DFT results

When Sr2Ir3PtGe4 (P-4m2) is calculated with r2SCAN, the average volume per atom is 19 Å^3/atom.
We ran r2SCAN+rVV10 on monoclinic C18H8Mn2O6 (P21/c) and found that its average volume per atom is 12 Å^3/atom.
When Ca2Pd2In3 (C2/m) is calculated with r2SCAN, the average volume per atom is 23 Å^3/atom.
When KHgRuBr6 (P312) is calculated with r2SCAN+rVV10, the average volume per atom is 32 Å^3/atom.